Relaxed structures from a DFT study of Ag at the Σ7 (321)[-111] symmetric tilt grain boundary in fcc Rh

They can include metastable forms and reference structures, such as a clean host or a free molecule. Learned potentials proposed many of the starting structures, and made any amorphous part.

A slab (AgRh143, net moment 0.3 μB), relaxed in r2SCAN with the first 24 atoms held:
144
Lattice="8.7772 -4.1051 0 2.1943 8.2103 0 0 0 36.84" pbc="T T F"
Rh 3.808 -0.15 16.514
Rh 1.614 3.955 16.514
Rh 8.196 3.955 16.514
Rh 6.025 -1.67 17.04
Rh 3.83 2.435 17.04
Rh 10.413 2.435 17.04
Rh 8.342 -2.913 17.57
Rh 6.148 1.192 17.57
Rh 3.953 5.297 17.57
Rh 1.571 -0.426 17.893
Rh 8.153 -0.427 17.893
Rh 5.959 3.678 17.893
Rh 4.862 -0.426 18.942
Rh 2.667 3.678 18.942
Rh 9.25 3.678 18.942
Rh 2.856 1.192 19.265
Rh 9.439 1.192 19.265
Rh 7.245 5.297 19.265
Rh 9.316 -1.67 19.795
Rh 7.122 2.435 19.795
Rh 4.927 6.54 19.795
Rh 0.517 -0.15 20.321
Rh 7.099 -0.15 20.321
Rh 4.905 3.955 20.321
Rh 1.697 0.466 6.492
Rh 8.28 0.466 6.492
Rh 6.085 4.572 6.492
Rh 3.847 -1.026 6.951
Rh 1.652 3.079 6.951
Rh 8.235 3.079 6.951
Rh 6.038 -2.503 7.415
Rh 3.843 1.602 7.415
Rh 1.649 5.707 7.415
Rh 6.043 0.14 7.869
Rh 3.848 4.245 7.868
Rh 10.431 4.245 7.869
Rh 8.214 -1.349 8.345
Rh 6.02 2.756 8.345
Rh 3.826 6.861 8.345
Rh 1.636 1.312 8.911
Rh 8.219 1.313 8.911
Rh 6.025 5.418 8.911
Rh 3.85 -0.137 9.418
Rh 1.655 3.968 9.418
Rh 8.238 3.968 9.418
Rh 6.048 -1.598 9.922
Rh 3.853 2.507 9.922
Rh 10.436 2.507 9.922
Rh 8.238 -3.061 10.416
Rh 6.044 1.044 10.416
Rh 3.849 5.149 10.416
Rh 1.643 -0.428 10.939
Rh 8.225 -0.428 10.939
Rh 6.031 3.677 10.939
Rh 1.642 2.211 11.424
Rh 8.225 2.211 11.424
Rh 6.031 6.316 11.424
Rh 3.842 0.738 11.919
Rh 1.648 4.843 11.919
Rh 8.231 4.843 11.919
Rh 6.029 -0.746 12.454
Rh 3.835 3.359 12.453
Rh 10.418 3.359 12.454
Rh 8.235 -2.213 12.945
Rh 6.04 1.893 12.944
Rh 3.846 5.998 12.944
Rh 1.652 0.436 13.453
Rh 8.235 0.436 13.453
Rh 6.04 4.541 13.453
Rh 3.846 -1.023 13.973
Rh 1.652 3.082 13.972
Rh 8.235 3.082 13.973
Rh 6.037 -2.489 14.482
Rh 3.843 1.617 14.482
Rh 1.649 5.721 14.482
Rh 6.024 0.14 15.004
Rh 3.829 4.245 15.004
Rh 10.412 4.245 15.004
Rh 8.221 -1.333 15.466
Rh 6.027 2.773 15.466
Rh 3.832 6.878 15.466
Rh 1.653 1.333 15.987
Rh 8.236 1.332 15.987
Rh 6.041 5.438 15.987
Rh 7.138 -2.772 20.847
Rh 4.943 1.335 20.849
Rh 2.75 5.439 20.849
Rh 4.928 -1.331 21.368
Rh 2.736 2.777 21.371
Rh 9.318 2.774 21.368
Rh 2.731 0.143 21.831
Rh 9.316 0.139 21.84
Rh 7.121 4.246 21.83
Rh 0.551 1.617 22.353
Rh 7.132 1.616 22.352
Rh 4.941 5.723 22.352
Rh 7.134 -1.023 22.859
Rh 4.942 3.084 22.863
Rh 2.748 7.191 22.861
Rh 4.941 0.436 23.381
Rh 9.333 4.545 23.384
Rh 2.752 4.551 23.389
Rh 4.943 -2.212 23.89
Rh 2.747 1.896 23.89
Rh 9.33 1.897 23.889
Rh 2.736 -0.744 24.379
Rh 9.321 -0.742 24.379
Rh 7.127 3.357 24.377
Rh 0.551 0.742 24.923
Rh 7.133 0.735 24.914
Rh 4.95 4.844 24.916
Rh 7.131 -1.893 25.411
Rh 4.933 2.207 25.408
Rh 2.74 6.314 25.407
Rh 4.933 -0.434 25.895
Rh 2.735 3.675 25.894
Rh 9.325 3.684 25.893
Rh 2.743 1.044 26.421
Rh 9.334 1.04 26.411
Rh 7.133 5.139 26.42
Rh 9.332 -1.617 26.946
Rh 7.144 2.505 26.91
Rh 4.944 6.614 26.91
Rh 0.556 -0.115 27.441
Rh 7.147 -0.145 27.419
Rh 4.941 3.968 27.416
Rh 7.138 -2.794 27.925
Rh 4.934 1.304 27.92
Rh 2.729 5.428 27.913
Rh 2.763 2.771 28.443
Rh 4.918 -1.359 28.49
Rh 9.309 2.772 28.47
Rh 2.77 0.12 28.941
Rh 9.322 0.17 28.95
Rh 7.132 4.243 28.974
Rh 7.14 1.601 29.422
Rh 4.928 5.713 29.418
Rh 7.116 -1.039 29.893
Rh 4.944 3.072 29.887
Rh 2.708 7.176 29.895
Ag 0.783 1.734 29.986
Rh 4.992 0.469 30.345
Rh 2.782 4.559 30.326
Rh 9.372 4.59 30.32
